According to r2SCAN ΔSCF on r2SCAN+rVV10 geometries, a C atom (in C5MoO5; bonded to O and Mo; C-O 1.15 Å, C-Mo 1.96 Å) of the adsorbed product of the step Mo(CO)6 → Mo(CO)5* + CO on α-cristobalite SiO2(101) surface with 4.9 single silanol groups per nm² (adsorption density 0.61 nm⁻²) (remark: not checked against measurements; the product may have lower forms) has a core-level C 1s binding-energy shift (relative to C bonded to O and Mo in gaseous hexacarbonylmolybdenum) of -1.60 eV, an initial-state part of the C 1s shift (relative to C bonded to O and Mo in gaseous hexacarbonylmolybdenum) of -0.96 eV and a final-state (screening) part of the C 1s shift (relative to C bonded to O and Mo in gaseous hexacarbonylmolybdenum) of -0.64 eV.